Co2Ni3Si10 in R-3m, +1.6% biaxial strain in the (0001) plane by SevenNet-l3i5 (machine-learned potential) => total energy per atom referenced to zero strain 3.895 meV atom⁻¹, mean biaxial stress (tension positive) 3.000 GPa
La2O2Se in P-3m1, no. 164, -2% biaxial strain in the (0001) plane by GGA-PBE => total energy per atom referenced to zero strain 9.136 meV atom⁻¹, mean biaxial stress (tension positive) -3.548 GPa
NbHfSr2O6 in P4/mmm, no. 123, +2.25% uniaxial strain along [001], other dimensions held by PET-OMat-S (machine-learned potential) => total energy per atom referenced to zero strain 6.703 meV atom⁻¹, uniaxial normal stress (compression negative) 6.643 GPa
Al6CoRu3 in P3m1, no. 156, +0.5% uniaxial strain along [1-100] by SevenNet-l3i5 (machine-learned potential) => total energy per atom referenced to zero strain 0.127 meV atom⁻¹, uniaxial normal stress (compression negative) 0.525 GPa
CrTaN2 in P4/mmm, no. 123, +4.5% biaxial strain in the (001) plane, other dimensions held by SevenNet-l3i5 (machine-learned potential) => total energy per atom referenced to zero strain 64.57 meV atom⁻¹, mean biaxial stress (tension positive) 20.66 GPa
ordered SnSi1.5Ge0.5C2 in Cm, no. 8, +3% biaxial strain in the (001) plane by SevenNet-l3i5 (machine-learned potential) => total energy per atom referenced to zero strain 20.70 meV atom⁻¹, mean biaxial stress (tension positive) 7.255 GPa
ordered Cd0.25Zn0.75S0.75Se0.25 in Cm, no. 8, +1.6% biaxial strain in the (001) plane, other dimensions held by Stillinger-Weber (force field) => total energy per atom referenced to zero strain 6.037 meV atom⁻¹, mean biaxial stress (tension positive) 2.660 GPa
4H-SiC, -1% biaxial strain in the (10-10) plane by Vashishta (force field) => total energy per atom referenced to zero strain 2.790 meV atom⁻¹, mean biaxial stress (tension positive) -4.347 GPa
NbHf2O6 in P-3m1, no. 164, +3% biaxial strain in the (0001) plane, other dimensions held by GGA-PBEsol => total energy per atom referenced to zero strain 31.37 meV atom⁻¹, mean biaxial stress (tension positive) 15.40 GPa
ordered MgSn0.5Ge0.5O3 in Cm, no. 8, -1.5% biaxial strain in the (100) plane by PET-OMat-S (machine-learned potential) => total energy per atom referenced to zero strain 3.405 meV atom⁻¹, mean biaxial stress (tension positive) -3.068 GPa
ordered Sc0.25In0.75N in Pm-3m, no. 221, +1.2% uniaxial strain along [111] by GGA-PBE => total energy per atom referenced to zero strain 1.580 meV atom⁻¹, uniaxial normal stress (compression negative) 3.525 GPa
ordered Ta3.5Nb0.5CN in Pm, no. 6, -3.6% biaxial strain in the (010) plane, other dimensions held by MACE-MPA-0 (machine-learned potential) => total energy per atom referenced to zero strain 85.12 meV atom⁻¹, mean biaxial stress (tension positive) -31.45 GPa
ordered CdS0.5Te0.5 in P3m1, no. 156, +1.5% biaxial strain in the (0001) plane by PBE+D4 => total energy per atom referenced to zero strain 2.877 meV atom⁻¹, mean biaxial stress (tension positive) 1.083 GPa
thortveitite-type In2Ge2O7 in C2/m, -1.2% uniaxial strain along [001] by MACE-MPA-0+D3(BJ) (machine-learned potential) => total energy per atom referenced to zero strain 0.757 meV atom⁻¹, uniaxial normal stress (compression negative) -1.514 GPa
xenotime YPO4 in I4_1/amd, no. 141, +6.75% shear strain between [100] and [001] by PET-MAD-S 1.6 (machine-learned potential) => total energy per atom referenced to zero strain 12.98 meV atom⁻¹, stress in shear 5.125 GPa
LiCdPO4 in I-4, +1.6% biaxial strain in the (110) plane, other dimensions held by MACE-MPA-0 (machine-learned potential) => total energy per atom referenced to zero strain 2.579 meV atom⁻¹, mean biaxial stress (tension positive) 1.800 GPa
Sc3Ga5BAl3N12 in P31m, -2% biaxial strain in the (10-10) plane by r²SCAN => total energy per atom referenced to zero strain 10.12 meV atom⁻¹, mean biaxial stress (tension positive) -7.113 GPa
Cu5Ni3Pt2 in C2/m, no. 12, +3% uniaxial strain along [100], other dimensions held by PET-OMat-S (machine-learned potential) => total energy per atom referenced to zero strain 9.895 meV atom⁻¹, uniaxial normal stress (compression negative) 8.145 GPa
WTiO5 in Amm2, no. 38, -4.5% biaxial strain in the (100) plane by PET-OMat-S (machine-learned potential) => total energy per atom referenced to zero strain 91.97 meV atom⁻¹, mean biaxial stress (tension positive) -27.41 GPa
ordered Zr0.5Hf0.5O2 in P-4m2, no. 115, -1% biaxial strain in the (001) plane by PET-MAD-S 1.6 (machine-learned potential) => total energy per atom referenced to zero strain 4.175 meV atom⁻¹, mean biaxial stress (tension positive) -6.050 GPa
ordered Ta0.5Nb0.5Co3 in P4/mmm, no. 123, +5.4% shear strain between [110] and [001] by SevenNet-0 (machine-learned potential) => total energy per atom referenced to zero strain 9.068 meV atom⁻¹, stress in shear 4.466 GPa
ZrCu in Cm, no. 8, -2% biaxial strain in the (010) plane by EAM (force field) (remark: doubtful: it relaxed to a cell whose proportions differ from the given one's by over 8%) => total energy per atom referenced to zero strain 7.130 meV atom⁻¹, mean biaxial stress (tension positive) -3.139 GPa
ordered Cd0.5Zn0.5S in P-4m2, no. 115, -1% uniaxial strain along [110] by PET-OMat-S (machine-learned potential) => total energy per atom referenced to zero strain 0.261 meV atom⁻¹, uniaxial normal stress (compression negative) -0.378 GPa
Ti2NaCAs in P4mm, no. 99, -3.6% uniaxial strain along [100], other dimensions held by RPBE => total energy per atom referenced to zero strain 11.29 meV atom⁻¹, uniaxial normal stress (compression negative) -4.771 GPa
ordered Ge0.5Si2.5N4 in Pm, no. 6, +1.6% uniaxial strain along [100] by CHGNet 0.3.0 (machine-learned potential) => total energy per atom referenced to zero strain 1.750 meV atom⁻¹, uniaxial normal stress (compression negative) 3.204 GPa
Ga3NO3 in P6_3/m, no. 176, +0.5% biaxial strain in the (0001) plane by GGA-PBEsol => total energy per atom referenced to zero strain 0.479 meV atom⁻¹, mean biaxial stress (tension positive) 1.361 GPa
orthorhombic tridymite (SiO2) in C222_1, no. 20, +1.5% biaxial strain in the (001) plane, other dimensions held by Vashishta (force field) => total energy per atom referenced to zero strain 1.329 meV atom⁻¹, mean biaxial stress (tension positive) 0.946 GPa
ordered MoSe0.5Te1.5 in P3m1, no. 156, +1.5% biaxial strain in the (0001) plane by CHGNet 0.3.0+D3(BJ) (machine-learned potential) => total energy per atom referenced to zero strain 5.301 meV atom⁻¹, mean biaxial stress (tension positive) 2.220 GPa
ZnGaInO4 in R3m, no. 160, -1.5% uniaxial strain along [0001] by MACE-MPA-0 (machine-learned potential) => total energy per atom referenced to zero strain 1.410 meV atom⁻¹, uniaxial normal stress (compression negative) -2.427 GPa
PbGeCTe, isolated sheet, +2% biaxial strain in its plane by SevenNet-0 (machine-learned potential) => total energy per atom referenced to zero strain 9.240 meV atom⁻¹, mean normal membrane stress (tension positive) 2.927 N/m
SnTiF8, isolated sheet, +2% biaxial strain in its plane by GGA-PBE => total energy per atom referenced to zero strain 7.751 meV atom⁻¹, mean normal membrane stress (tension positive) 1.899 N/m
ordered Cd0.2Zn0.8S in R3m, no. 160, +1.5% shear strain between [0001] and [1-100] by PET-MAD-S 1.6 (machine-learned potential) => total energy per atom referenced to zero strain 0.291 meV atom⁻¹, stress in shear 0.322 GPa